{"compound": "Fe5Sn", "space_group": "No. 65", "system": "double counting: fixed, bands: pbesol, kelvin: 600", "method": "PBEsol+DMFT at 600 K with a fixed double counting, paramagnetic", "paramagnet's gap by DMFT [eV]": 0.0, "paramagnet's largest lasting local moment along one axis by DMFT [μB]": 2.35, "largest instantaneous local moment along one axis by DMFT [μB]": 2.62}
{"compound": "MgGe2Se5", "space_group": "I-42d", "method": "r2SCAN+rVV10", "density [g/cm³]": 4.34, "energy above competing phases [meV/atom]": 33, "cohesive energy [eV/atom]": 3.50}
{"compound": "Tb6CrTe2", "space_group": "No. 189", "system": "double counting: fixed, bands: r2scan, kelvin: 600", "method": "r2SCAN+DMFT at 600 K with a fixed double counting", "remark": "4f levels left out", "magnetic ions' share of the states at the poorer edge of the gap by DMFT, taken as 0 if there is no gap or a wide band sets it [%]": 0.00}
{"compound": "LiGa4GeSb3", "space_group": "P-43m", "method": "r2SCAN+D4", "shear modulus [GPa]": 40, "Young's modulus [GPa]": 96}
{"compound": "LuCo", "space_group": "I41/amd", "method": "r²SCAN", "bulk modulus [GPa]": 86}
{"compound": "potassium aurate (KAuO2)", "space_group": "No. 64", "method": "r²SCAN", "shear modulus [GPa]": 23, "Young's modulus [GPa]": 60}
{"compound": "Si2Sb2Te", "space_group": "No. 13", "method": "r2SCAN+rVV10", "formation energy [eV/atom]": -0.01}
{"compound": "Cd2(SeO3)(SeO4)", "space_group": "No. 8", "method": "r2SCANh", "formation energy [eV/atom]": -0.99}
{"compound": "BaGa2MoS6", "space_group": "No. 1", "method": "r²SCAN", "formation energy [eV/atom]": -1.22}
{"compound": "Mn8Al9Ge7", "space_group": "P4mm", "method": "r²SCAN", "magnetic moment [μB/atom]": 0.75}
{"compound": "TiAuP", "space_group": "No. 143", "method": "r2SCAN+rVV10", "volume [Å³/atom]": 16.3}
{"compound": "Cu3InO3", "space_group": "No. 2", "method": "r2SCAN+rVV10", "density [g/cm³]": 6.88, "energy above competing phases [meV/atom]": 99, "cohesive energy [eV/atom]": 4.30}